Q: What does DFT (r2SCAN) give for an In atom (bonded to 5 O; 2.68 Å from the defect) at interstitial H (charge +1; as a hydroxyl; nearest metals Ga at 2.6 Å, Zn at 2.7 Å, In at 2.7 Å, In at 3.0 Å and In at 3.0 Å) in a-InGaZnO4 (cooling rate 270 K/ps) (remark: not checked against measurements; a learned potential made the glass; includes a lasting rearrangement of the glass; without the cell's charged background, about 0.2 eV higher per unit of positive charge; with the core hole its sign may differ)?
A: The initial-state In 1s core-level binding energy shift relative to the In average in the defect-free film is 0.13 eV and the ΔE_B(In 1s, initial state) with respect to the same site in the defect-free cell is 0.09 eV.